DFT results

the reaction MoO2(acac)2* → MoO2(CH3C(O)CC(CH3)O)(acac)* + H* on Mo(110) precovered with 1.1 acac per nm², 1.75 nm² cell, acac: acetylacetonate by r²SCAN+rVV10//rev-vdW-DF2 (remark: the same calculation in rev-vdW-DF2 missed its lab check on clean surfaces' barriers; the barrier may be far too high, as the path may not begin at the reactant's lowest pose; the search may have missed a lower arrangement of the layer) => ETS − E(gas-phase reactant) -5.93 eV